Computed values

m-hafnium(IV) oxide, Rh_Hf, charge +2, spin 3/2, about C1 symmetry, nucleus: O with 1 Rh at 2.13 Å and 3 Hf at 2.20 to 2.45 Å, 2.13 Å from the atom with the most spin by r2SCAN on HSE06 geometries (remark: a lower, rearranged state exists; in a test radical the isotropic part was over 25% off the all-electron value) → isotropic ¹⁷O hyperfine coupling a -5.20 MHz, axial ¹⁷O hyperfine coupling b (A∥ = a + 2b) -2.42 MHz
excess Cu atom dissolved in P-doped SiO2 glass with P:Si of 1:8, charge q = 0, average of all cells by DD-PBE0 on r2SCAN geometries (remark: not checked against measurements; the glass is a bond-switching model; an electronic state is unsure) → barrier to migrate 10 Å from its lowest site 1.07 eV
amorphous In2O3, reaction In-O + H2 → In-H + H-O of one molecule with one In-O bond, at one 2.13 Å bond picked for a low transition state, with the attacked In bonded to 5 O, and the leaving O to 4 In at angles of 102°, 112° and 141° to the bond by rev-vdW-DF2 on r2SCAN+rVV10 geometries (remark: not checked against measurements; a learned potential made the glass; other bonds change too; the search is unsure in glasses with a metal; includes a lasting rearrangement of the glass) → energy of the molecule beside the bond before it reacts (relative to the free gas and the empty glass) 0.99 eV
Sr/Ge co-doped zinc-blende GaN (8.33% Sr and 8.33% Ge, as fractions of cation sites), fully relaxed Ga40Sr4Ge4N48 supercell, one special quasi-random structure by r2SCAN+rVV10 (remark: not checked against measurements) → energy relative to the wurtzite phase 2.9 meV per formula unit